Calculated properties

D03 triiron aluminide by r²SCAN => strain at the best match to Si(111) that keeps its symmetry 5.9 %, smallest cell that fits Si(111) within 2% 167 Å², strain at the best simple match to Si(111) that keeps its symmetry 5.9 %, strain at the best simple match to Si(111) 5.9 %
gallium orthophosphate in P6_222, hexagonal by r²SCAN => strain at the best match to Si(111) that keeps its symmetry 14.7 %, smallest cell that fits Si(111) within 2% 167 Å²
Lu4Mg3O9 in R32, rhombohedral by r²SCAN => strain at the best match to Si(111) that keeps its symmetry 18.6 %, smallest cell that fits Si(111) within 2% 231 Å², strain at the best simple match to Si(111) that keeps its symmetry 22.2 %, strain at the best simple match to Si(111) 22.2 %
ScAlCO in P6_3mc, hexagonal by r²SCAN => strain at the best match to Si(111) that keeps its symmetry 2.8 %, smallest cell that fits Si(111) within 2% 116 Å², strain at the best simple match to Si(111) that keeps its symmetry 18.7 %, strain at the best simple match to Si(111) 18.7 %
Ra3Lu4O9 in R-3m, rhombohedral by r²SCAN => strain at the best match to Si(111) that keeps its symmetry 10.0 %, strain at the best simple match to Si(111) that keeps its symmetry 10.0 %, strain at the best simple match to Si(111) 10.0 %
2H-CuAlO2 in P63/mmc by r²SCAN => strain at the best match to Si(111) that keeps its symmetry 17.2 %, smallest cell that fits Si(111) within 2% 90 Å², strain at the best simple match to Si(111) that keeps its symmetry 21.9 %, strain at the best simple match to Si(111) 21.9 %
AlSiCN in P3m1 by r²SCAN => strain at the best match to Si(111) that keeps its symmetry 7.0 %, smallest cell that fits Si(111) within 2% 154 Å², strain at the best simple match to Si(111) that keeps its symmetry 23.5 %, strain at the best simple match to Si(111) 23.5 %
α-aluminium oxide by r²SCAN => strain at the best match to Si(111) that keeps its symmetry 6.6 %, smallest cell that fits Si(111) within 2% 218 Å², strain at the best simple match to Si(111) that keeps its symmetry 19.1 %, strain at the best simple match to Si(111) 19.1 %